Calculated properties

When the reaction of MoF5 with Si2H6 to form Mo(SiH3)F4 and SiH3F in the gas phase is calculated with ωB97M-V//ωB97X-D3(BJ), the Eckart tunneling correction factor for the highest transition state at 100 °C is 1, the Eckart tunneling correction factor for the highest transition state at 200 °C is 1, the Eckart tunneling correction factor for the highest transition state at 300 °C is 1 and the Eckart tunneling correction factor for the highest transition state at 400 °C is 1.

We ran ωB97M-V//ωB97X-D3(BJ) on the reaction of SnCl4 with Si2H6 to form Sn(SiH3)Cl3 and SiH3Cl in the gas phase and found that its Eckart tunneling correction factor for the highest transition state at 100 °C is 1, its Eckart tunneling correction factor for the highest transition state at 200 °C is 1, its Eckart tunneling correction factor for the highest transition state at 300 °C is 1 and its Eckart tunneling correction factor for the highest transition state at 400 °C is 1.

We ran ωB97M-V//ωB97X-D3(BJ) on the gas-phase reaction of Ni(dmap)2 with atomic hydrogen to give Ni(CH3N(CH2)CH2CH(CH3)O)(dmap) and H2 (dmap: 1-dimethylamino-2-propoxide) (remark: spin-contaminated) and found that its Eckart tunneling correction factor for the highest transition state at 100 °C is 3.8, its Eckart tunneling correction factor for the highest transition state at 200 °C is 2.2, its Eckart tunneling correction factor for the highest transition state at 300 °C is 1.7 and its Eckart tunneling correction factor for the highest transition state at 400 °C is 1.5.

We ran ωB97M-V//ωB97X-D3(BJ) on the addition reaction MoOCl3 + CH3OH → Mo(CH3O)(OH)Cl3 in the gas phase and found that its Eckart tunneling correction factor for the highest transition state at 100 °C is 13, its Eckart tunneling correction factor for the highest transition state at 200 °C is 4.1, its Eckart tunneling correction factor for the highest transition state at 300 °C is 2.5 and its Eckart tunneling correction factor for the highest transition state at 400 °C is 1.9.

When the homogeneous gas-phase protolytic reaction between SiHCl3 and HCl producing SiCl4 and H2 is calculated with ωB97M-V//ωB97X-D3(BJ), the Eckart tunneling correction factor for the highest transition state at 100 °C is 2, the Eckart tunneling correction factor for the highest transition state at 200 °C is 1.5, the Eckart tunneling correction factor for the highest transition state at 300 °C is 1.3 and the Eckart tunneling correction factor for the highest transition state at 400 °C is 1.2.

We ran ωB97M-V//ωB97X-D3(BJ) on the addition reaction RuOF4 + CH3OH → Ru(CH3O)(OH)F4 in the gas phase (remark: spin-contaminated) and found that its Eckart tunneling correction factor at 100 °C for the highest transition state on the triplet path is 2.9, its Eckart tunneling correction factor at 200 °C for the highest transition state on the triplet path is 1.9, its Eckart tunneling correction factor at 300 °C for the highest transition state on the triplet path is 1.5 and its Eckart tunneling correction factor at 400 °C for the highest transition state on the triplet path is 1.3.

When the gas-phase ligand exchange SiF4 + Al(CH3)2Cl → SiClF3 + Al(CH3)2F is calculated with ωB97M-V//ωB97X-D3(BJ), the Eckart tunneling correction factor for the highest transition state at 100 °C is 1, the Eckart tunneling correction factor for the highest transition state at 200 °C is 1, the Eckart tunneling correction factor for the highest transition state at 300 °C is 1 and the Eckart tunneling correction factor for the highest transition state at 400 °C is 1.

When the gas-phase protolysis Ir(EtCp)(chd) + CH3OH → Ir(CH3O)(chd) + EtCpH (EtCpH: 1-ethylcyclopentadiene, chd: 1,3-cyclohexadiene) is calculated with ωB97M-V//ωB97X-D3(BJ), the Eckart tunneling correction factor for the highest transition state at 100 °C is 1, the Eckart tunneling correction factor for the highest transition state at 200 °C is 1, the Eckart tunneling correction factor for the highest transition state at 300 °C is 1 and the Eckart tunneling correction factor for the highest transition state at 400 °C is 1.

We ran ωB97M-V//ωB97X-D3(BJ) on the homogeneous gas-phase protolytic reaction between SiF4 and HI producing SiF3I and HF and found that its Eckart tunneling correction factor for the highest transition state at 100 °C is 1.2, its Eckart tunneling correction factor for the highest transition state at 200 °C is 1.1, its Eckart tunneling correction factor for the highest transition state at 300 °C is 1.1 and its Eckart tunneling correction factor for the highest transition state at 400 °C is 1.

When the gas-phase silylation Pt(CH3)2(cod) + Si2H6 → Pt(SiH3)(CH3)(cod) + SiH3CH3 (cod: 1,5-cyclooctadiene) is calculated with ωB97M-V//ωB97X-D3(BJ), the Eckart tunneling correction factor for the highest transition state at 100 °C is 1, the Eckart tunneling correction factor for the highest transition state at 200 °C is 1, the Eckart tunneling correction factor for the highest transition state at 300 °C is 1 and the Eckart tunneling correction factor for the highest transition state at 400 °C is 1.

When the gas-phase protolysis Ru(EtCp)(dmpd) + HCl → Ru(dmpd)Cl + EtCpH (EtCpH: 1-ethylcyclopentadiene, dmpd: 2,4-dimethylpentadienyl) is calculated with ωB97M-V//ωB97X-D3(BJ), the Eckart tunneling correction factor for the highest transition state at 100 °C is 1, the Eckart tunneling correction factor for the highest transition state at 200 °C is 1, the Eckart tunneling correction factor for the highest transition state at 300 °C is 1 and the Eckart tunneling correction factor for the highest transition state at 400 °C is 1.

When the gas-phase silylation Si(CH3)3(N(CH3)2) + Si2H6 → CH3Si(CH3)2SiH3 + SiH3N(CH3)2 is calculated with ωB97M-V//ωB97X-D3(BJ), the Eckart tunneling correction factor for the highest transition state at 100 °C is 1, the Eckart tunneling correction factor for the highest transition state at 200 °C is 1, the Eckart tunneling correction factor for the highest transition state at 300 °C is 1 and the Eckart tunneling correction factor for the highest transition state at 400 °C is 1.

When the gas-phase oxidative addition Rh(C2H4)2(acac) + H2 → RhH2(C2H4)2(acac) (acac: acetylacetonate) is calculated with ωB97M-V//ωB97X-D3(BJ), the Eckart tunneling correction factor for the highest transition state at 100 °C is 1.4, the Eckart tunneling correction factor for the highest transition state at 200 °C is 1.2, the Eckart tunneling correction factor for the highest transition state at 300 °C is 1.2 and the Eckart tunneling correction factor for the highest transition state at 400 °C is 1.1.

We ran ωB97M-V//ωB97X-D3(BJ) on the gas-phase reaction RuO4 + Si(OH)(OSiH3)3 → RuO3(OSi(OSiH3)3)(OH) (second reactant: a molecular model of a lone silanol; surface modeled: silica) and found that its Eckart tunneling correction factor for the highest transition state at 100 °C is 1.8, its Eckart tunneling correction factor for the highest transition state at 200 °C is 1.4, its Eckart tunneling correction factor for the highest transition state at 300 °C is 1.3 and its Eckart tunneling correction factor for the highest transition state at 400 °C is 1.2.

When the gas-phase oxidative addition Pt(CH3)2(cod) + SiH2Cl2 → PtH(SiHCl2)(CH3)2(cod) (cod: 1,5-cyclooctadiene) is calculated with ωB97M-V//ωB97X-D3(BJ), the Eckart tunneling correction factor for the highest transition state at 100 °C is 1, the Eckart tunneling correction factor for the highest transition state at 200 °C is 1, the Eckart tunneling correction factor for the highest transition state at 300 °C is 1 and the Eckart tunneling correction factor for the highest transition state at 400 °C is 1.

We ran ωB97M-V//ωB97X-D3(BJ) on the gas-phase reaction Hf(N(CH3)2)3Cp + cyclo[NHSiH2NHSiH2] → Hf(cyclo[NSiH2NHSiH2])(N(CH3)2)3 + CpH (second reactant: a molecular model of a silazane ring of two Si; surface modeled: silicon nitride) and found that its Eckart tunneling correction factor for the highest transition state at 100 °C is 3.4, its Eckart tunneling correction factor for the highest transition state at 200 °C is 2, its Eckart tunneling correction factor for the highest transition state at 300 °C is 1.6 and its Eckart tunneling correction factor for the highest transition state at 400 °C is 1.4.

When the gas-phase reaction C6H5NH2 + cyclo[OSiH2OSiH2OSiH2OSiH2] → C6H5NHSiH2OSiH2OSiH2OSiH2OH (second reactant: a molecular model of a siloxane ring of four Si; surface modeled: silica) is calculated with ωB97M-V//ωB97X-D3(BJ), the Eckart tunneling correction factor for the highest transition state at 100 °C is 1, the Eckart tunneling correction factor for the highest transition state at 200 °C is 1, the Eckart tunneling correction factor for the highest transition state at 300 °C is 1 and the Eckart tunneling correction factor for the highest transition state at 400 °C is 1.

We ran ωB97M-V//ωB97X-D3(BJ) on the gas-phase oxidative addition Co(CH2CHCH2)(CO)2 + SiH2Cl2 → Co(CH2CHCH2)(SiH2Cl)Cl(CO)2 and found that its Eckart tunneling correction factor for the highest transition state at 100 °C is 1, its Eckart tunneling correction factor for the highest transition state at 200 °C is 1, its Eckart tunneling correction factor for the highest transition state at 300 °C is 1 and its Eckart tunneling correction factor for the highest transition state at 400 °C is 1.

When the gas-phase silylation ZrCl4 + Si2H6 → Zr(SiH3)Cl3 + SiH3Cl is calculated with ωB97M-V//ωB97X-D3(BJ), the Eckart tunneling correction factor for the highest transition state at 100 °C is 1, the Eckart tunneling correction factor for the highest transition state at 200 °C is 1, the Eckart tunneling correction factor for the highest transition state at 300 °C is 1 and the Eckart tunneling correction factor for the highest transition state at 400 °C is 1.

We ran ωB97M-V//ωB97X-D3(BJ) on the gas-phase insertion TiI4 + SiF2 → Ti(SiF2I)I3 and found that its Eckart tunneling correction factor for the highest transition state at 100 °C is 1, its Eckart tunneling correction factor for the highest transition state at 200 °C is 1, its Eckart tunneling correction factor for the highest transition state at 300 °C is 1 and its Eckart tunneling correction factor for the highest transition state at 400 °C is 1.

We ran ωB97M-V//ωB97X-D3(BJ) on the gas-phase oxidative addition WCp2 + CH3OH → WH(CH3O)Cp2 and found that its ratio of the Eckart tunneling-corrected to the uncorrected rate constant at 100 °C (highest TS, singlet pathway) is 3.2, its ratio of the Eckart tunneling-corrected to the uncorrected rate constant at 200 °C (highest TS, singlet pathway) is 2, its ratio of the Eckart tunneling-corrected to the uncorrected rate constant at 300 °C (highest TS, singlet pathway) is 1.6 and its ratio of the Eckart tunneling-corrected to the uncorrected rate constant at 400 °C (highest TS, singlet pathway) is 1.4.

When the reaction of CuCl with Si2H6 to form Cu(SiH3) and SiH3Cl in the gas phase is calculated with ωB97M-V//ωB97X-D3(BJ), the Eckart tunneling correction factor for the highest transition state at 100 °C is 1, the Eckart tunneling correction factor for the highest transition state at 200 °C is 1, the Eckart tunneling correction factor for the highest transition state at 300 °C is 1 and the Eckart tunneling correction factor for the highest transition state at 400 °C is 1.

We ran ωB97M-V//ωB97X-D3(BJ) on the gas-phase reaction RuCp2 + Si(OH)4 → Ru(OSi(OH)3)Cp + CpH (second reactant: a molecular model of a silanol, in a model with no Si-H; surface modeled: silica) and found that its Eckart tunneling correction factor for the highest transition state at 100 °C is 1, its Eckart tunneling correction factor for the highest transition state at 200 °C is 1, its Eckart tunneling correction factor for the highest transition state at 300 °C is 1 and its Eckart tunneling correction factor for the highest transition state at 400 °C is 1.

We ran ωB97M-V//ωB97X-D3(BJ) on the gas-phase reaction CH3CH2OH + Si(OH)(OSiH3)3 → H2O + Si(OSiH3)3(OCH2CH3) (second reactant: a molecular model of a lone silanol; surface modeled: silica) and found that its Eckart tunneling correction factor for the highest transition state at 100 °C is 1.8, its Eckart tunneling correction factor for the highest transition state at 200 °C is 1.4, its Eckart tunneling correction factor for the highest transition state at 300 °C is 1.3 and its Eckart tunneling correction factor for the highest transition state at 400 °C is 1.2.